| Formula | Space group | System | Method | Result |
|---|---|---|---|---|
| rhombohedral Ba1 Ni2 Si1 | R-3m | - | WC | density of states within about 0.2 eV of the Fermi level 0.763 states/eV per atom; mean Fermi velocity 3.996 10⁵ m/s |
| monoclinic N1 S1 Sc4 | C2/m | (010)-oriented surface, slab thickness = 5.0 Å | LDA | density of states within about 0.2 eV of the Fermi level 1.283 states/eV per atom |
| Al1 Cu2 | - | slab cut parallel to the (001) plane, approximately 8 Å in thickness, {0001}-oriented in the parent hexagonal frame, titanium in place of the outermost aluminum | PBEsol | density of states within about 0.2 eV of the Fermi level 0.520 states/eV per atom |
| NbRu2Fe | P4/mmm | (110) surface, 4.4 Å film | PBEsol | density of states within about 0.2 eV of the Fermi level 1.208 states/eV per atom; spin polarisation near the Fermi level 3.79 %; largest spin moment on one atom 2.902 μB |
| tetragonal Ag1 In4 La5 | P4/mmm | (101)-oriented surface, slab thickness = 10.9 Å | PBEsol | density of states within about 0.2 eV of the Fermi level 1.187 states/eV per atom |
| cubic Al1 Ca1 F6 | Fm-3m | - | WC | density of states within about 0.2 eV of the Fermi level 1.407 states/eV per atom |
| orthorhombic Mo1 Nb2 W2 | Fmm2 | (010)-oriented surface, slab thickness = 6.8 Å | r²SCAN+rVV10 | density of states within about 0.2 eV of the Fermi level 0.949 states/eV per atom |
| CoNi | C2/m | (001) surface, 15.1 Å film | r2SCAN | density of states within about 0.2 eV of the Fermi level 0.940 states/eV per atom; spin polarisation near the Fermi level -70.69 %; largest spin moment on one atom 1.941 μB |